Calculations on the product complex of the gas-phase reaction WF6 + Si(NH2)3 → WF5 + SiF(NH2)3 (doublet; second reactant: a molecular model of a K centre, which is a threefold Si with an unpaired electron; surface modeled: silicon nitride) with ωB97X-D3(BJ) yield a S − S(separated reactants) at 298 K and 1 bar of -154.8 J/(mol K), a W–N distance for the extra bond between the two reactants of 2.23 Å, a Mayer bond order (MBO) of the additional W–N bond linking the reactants of 0.52, a sum of Hirshfeld atomic charges Σq over the fragment from reactant 1 of -0.48 e and a net spin population on the first reactant fragment of 0.97.

Calculations on the product complex of the gas-phase ligand exchange Ir(EtCp)(cod) + Al(CH3)3 → Ir(CH3)(cod) + Al(EtCp)(CH3)2 (singlet; cod: 1,5-cyclooctadiene) with ωB97X-D3(BJ) yield a S − S(separated reactants) at 298 K and 1 bar of -198.9 J/(mol K), an Ir–Al distance for the extra bond between the two reactants of 2.46 Å, a Mayer bond order (MBO) of the additional Ir–Al bond linking the reactants of 0.53 and a sum of Hirshfeld atomic charges Σq over the fragment from reactant 1 of 0.18 e.

Calculations on an intermediate of the gas-phase ligand exchange Ru(dmpd)2 + AlH3 → RuH(dmpd) + AlH2(dmpd) (singlet, with both the old and the new bonds; dmpd: 2,4-dimethylpentadienyl) with ωB97X-D3(BJ) yield a S − S(separated reactants) at 298 K and 1 bar of -145.1 J/(mol K), a Ru–Al distance for the extra bond between the two reactants of 2.96 Å, a Mayer bond order (MBO) of the additional Ru–Al bond linking the reactants of 0.26 and a sum of Hirshfeld atomic charges Σq over the fragment from reactant 1 of 0.20 e.

Calculations on an intermediate in the gas-phase ligand-exchange reaction MoCl4 + BH3 → MoHCl3 + BH2Cl (spin multiplicity 3, containing both old and new bonds) with ωB97X-D3(BJ) yield a S − S(separated reactants) at 298 K and 1 bar of -141.9 J/(mol K), a Mo–B distance for the extra bond between the two reactants of 2.23 Å, a Mayer bond order (MBO) of the additional Mo–B bond linking the reactants of 0.46, a Mo–H distance for the extra bond between the two reactants of 1.95 Å, a Mayer bond order (MBO) of the additional Mo–H bond linking the reactants of 0.27 and a sum of Hirshfeld atomic charges Σq over the fragment from reactant 1 of 0.06 e.

Calculations on an intermediate in the gas-phase ligand-exchange reaction TiF4 + AlH3 → TiHF3 + AlH2F (singlet, both breaking and forming bonds present) with ωB97X-D3(BJ) yield a S − S(separated reactants) at 298 K and 1 bar of -131.6 J/(mol K), a Ti–Al distance for the extra bond between the two reactants of 2.88 Å, a Mayer bond order (MBO) of the additional Ti–Al bond linking the reactants of 0.23 and a sum of Hirshfeld atomic charges Σq over the fragment from reactant 1 of -0.06 e.

Calculations on the product complex of the gas-phase abstraction Mo(PhEt)2 + OH → Mo(cyclo[C(CHCH3)CHCHCHCHCH])(PhEt) + H2O (doublet; PhEt: ethylbenzene) with ωB97X-D3(BJ) yield a S − S(separated reactants) at 298 K and 1 bar of -106.4 J/(mol K), a sum of Hirshfeld atomic charges Σq over the fragment from reactant 1 of 0.15 e and a net spin population on the first reactant fragment of 1.00.

Calculations on an intermediate (INT) between the reactants MoO2Br2 + HCHO and the addition product Mo(HCOO)(OH)Br2 in the gas phase (singlet, whose only reacting bonds are the old H-C and the new C-O) with ωB97X-D3(BJ) yield a S − S(separated reactants) at 298 K and 1 bar of -169.3 J/(mol K), a Mo–O distance for the extra bond between the two reactants of 1.96 Å, a Mayer bond order (MBO) of the additional Mo–O bond linking the reactants of 0.91 and a sum of Hirshfeld atomic charges Σq over the fragment from reactant 1 of 0.10 e.

With ωB97X-D3(BJ), we obtain for the entrance-channel complex of the gas-phase InCl3 + AlH(CH3)2 → InHCl2 + Al(CH3)2Cl exchange reaction (S = 0) a S − S(separated reactants) at 298 K and 1 bar of -170.8 J/(mol K), an In–C distance for the extra bond between the two reactants of 2.25 Å, a Mayer bond order (MBO) of the additional In–C bond linking the reactants of 0.63 and a sum of Hirshfeld atomic charges Σq over the fragment from reactant 1 of -0.07 e.

With ωB97X-D3(BJ) (ωB97X-V for some structures), we obtain for the product complex of the gas-phase abstraction Ni(tmeda)Cl2 + SiH3 → Ni(tmeda)Cl + SiH3Cl (doublet; tmeda: tetramethylethylenediamine) a S − S(separated reactants) at 298 K and 1 bar of -153.4 J/(mol K).

With ωB97X-D3(BJ), we obtain for an intermediate in the gas-phase ligand-exchange reaction ZrCl4 + AlI3 → ZrCl3I + AlClI2 (singlet, both breaking and forming bonds present) a S − S(separated reactants) at 298 K and 1 bar of -158.8 J/(mol K) and a sum of Hirshfeld atomic charges Σq over the fragment from reactant 1 of -0.02 e.

Calculations on an intermediate in the gas-phase ligand-exchange reaction B(CH3)3 + Zn(C2H5)2 → B(CH2CH3)(CH3)2 + Zn(C2H5)(CH3) (singlet, both breaking and forming bonds present) with ωB97X-D3(BJ) yield a S − S(separated reactants) at 298 K and 1 bar of -197.9 J/(mol K), a H–Zn distance for the extra bond between the two reactants of 2.09 Å, a Mayer bond order (MBO) of the additional H–Zn bond linking the reactants of 0.12, a B–Zn distance for the extra bond between the two reactants of 2.12 Å, a Mayer bond order (MBO) of the additional B–Zn bond linking the reactants of 0.16 and a C–Zn distance for the extra bond between the two reactants of 2.32 Å.

Calculations on the gas-phase adduct of MoCl5 with N2H4 preceding protonolysis to Mo(NH2NH)Cl4 and HCl (spin multiplicity 2) with ωB97X-D3(BJ) yield a S − S(separated reactants) at 298 K and 1 bar of -160.4 J/(mol K), a sum of Hirshfeld atomic charges Σq over the fragment from reactant 1 of -0.21 e and a net spin population on the first reactant fragment of 1.00.

Calculations on an intermediate in the gas-phase ligand-exchange reaction ZrF4 + AlI3 → ZrF3I + AlFI2 (off-path singlet with both the original and the newly formed bonds) with ωB97X-D3(BJ) yield a S − S(separated reactants) at 298 K and 1 bar of -166.0 J/(mol K), a Zr–I distance for the extra bond between the two reactants of 3.05 Å, a Mayer bond order (MBO) of the additional Zr–I bond linking the reactants of 0.44 and a sum of Hirshfeld atomic charges Σq over the fragment from reactant 1 of -0.23 e.

With ωB97X-D3(BJ), we obtain for the complexed product pair [Al(CH3)2(NH2)···Si(CH3)(OSiH3)3] from the reaction of Al(CH3)3 with Si(NH2)(OSiH3)3 in the gas phase (singlet; second reactant: a molecular model of an amino group on oxide; surface modeled: silicon oxynitride) a S − S(separated reactants) at 298 K and 1 bar of -235.4 J/(mol K), an Al–O distance for the extra bond between the two reactants of 1.88 Å, a Mayer bond order (MBO) of the additional Al–O bond linking the reactants of 0.57 and a sum of Hirshfeld atomic charges Σq over the fragment from reactant 1 of 0.05 e.

Calculations on the reactant complex of the gas-phase protolysis MoCl5 + CH3OH → Mo(CH3O)Cl4 + HCl (doublet) with ωB97X-D3(BJ) yield a S − S(separated reactants) at 298 K and 1 bar of -159.0 J/(mol K), a sum of Hirshfeld atomic charges Σq over the fragment from reactant 1 of -0.17 e and a net spin population on the first reactant fragment of 1.00.

With ωB97X-D3(BJ), we obtain for the reactant complex of the gas-phase reaction Ru(C2H5)Cp(CO) + cyclo[NHSiH2NHSiH2] → RuH(cyclo[NSiH2NHSiH2])(C2H5)Cp(CO) (singlet; second reactant: a molecular model of a silazane ring of two Si; surface modeled: silicon nitride) (remark: a structure keeps a stray imaginary mode) a S − S(separated reactants) at 298 K and 1 bar of -178.5 J/(mol K).

Calculations on the product complex of the gas-phase ligand exchange RhCl(CO)2 + SiH2I2 → RhI(CO)2 + SiH2ClI (singlet) with ωB97X-D3(BJ) yield a S − S(separated reactants) at 298 K and 1 bar of -183.2 J/(mol K), a Rh–I distance for the extra bond between the two reactants of 2.59 Å, a Mayer bond order (MBO) of the additional Rh–I bond linking the reactants of 0.92, a Rh–Si distance for the extra bond between the two reactants of 2.33 Å, a Mayer bond order (MBO) of the additional Rh–Si bond linking the reactants of 0.80 and a sum of Hirshfeld atomic charges Σq over the fragment from reactant 1 of 0.22 e.

Calculations on the product complex (PC) for the ligand exchange WBr5(g) + Si2H6(g) → WHBr4(g) + SiH3SiH2Br(g) (spin multiplicity 2) with ωB97X-D3(BJ) yield a S − S(separated reactants) at 298 K and 1 bar of -160.4 J/(mol K), a sum of Hirshfeld atomic charges Σq over the fragment from reactant 1 of -0.08 e and a net spin population on the first reactant fragment of 1.01.

With ωB97X-D3(BJ), we obtain for the product complex of the gas-phase abstraction AlF3 + H → AlF2 + HF (doublet) a S − S(separated reactants) at 298 K and 1 bar of -66.9 J/(mol K), a sum of Hirshfeld atomic charges Σq over the fragment from reactant 1 of -0.24 e and a net spin population on the first reactant fragment of 0.99.

With ωB97X-D3(BJ), we obtain for an intermediate species in the gas-phase formation of Zr(SiH2F)F3 from ZrF4 and SiH2 via insertion (singlet, both breaking and forming bonds present) a S − S(separated reactants) at 298 K and 1 bar of -135.7 J/(mol K) and a sum of Hirshfeld atomic charges Σq over the fragment from reactant 1 of -0.11 e.

With ωB97X-D3(BJ), we obtain for an intermediate of the gas-phase ligand exchange RhCp(CO)2 + AlH3 → RhH(CO)2 + AlH2Cp (off-path singlet with both the original and the newly formed bonds) a S − S(separated reactants) at 298 K and 1 bar of -151.0 J/(mol K), a Rh–Al distance for the extra bond between the two reactants of 2.66 Å, a Mayer bond order (MBO) of the additional Rh–Al bond linking the reactants of 0.34 and a sum of Hirshfeld atomic charges Σq over the fragment from reactant 1 of 0.15 e.

With ωB97X-D3(BJ), we obtain for the pre-reaction complex for the gas-phase reaction MoOF4 + Si(OH)(OSiH3)3 → MoO(OSi(OSiH3)3)F3 + HF (singlet; second reactant: a molecular model of a lone silanol; surface modeled: silica) a S − S(separated reactants) at 298 K and 1 bar of -191.8 J/(mol K) and a sum of Hirshfeld atomic charges Σq over the fragment from reactant 1 of -0.07 e.

With ωB97X-D3(BJ), we obtain for the reactant complex for the gas-phase reaction of Si(OCH3)3(CH2CH2CH3) with Si(OH)(NH2)3 to give Si(NH2)3(OSi(OCH3)2(CH2CH2CH3)) and CH3OH (singlet; second reactant: a molecular model of a silanol on nitride; surface modeled: silicon nitride) a S − S(separated reactants) at 298 K and 1 bar of -176.8 J/(mol K) and a sum of Hirshfeld atomic charges Σq over the fragment from reactant 1 of 0.08 e.

With ωB97X-D3(BJ), we obtain for the product complex of the gas-phase ligand exchange Ni(CH2CHCH2)Cp + SiH3N(CH3)2 → Ni(N(CH3)2)Cp + SiH3CH2CHCH2 (S = 0) a S − S(separated reactants) at 298 K and 1 bar of -211.3 J/(mol K) and a sum of Hirshfeld atomic charges Σq over the fragment from reactant 1 of 0.18 e.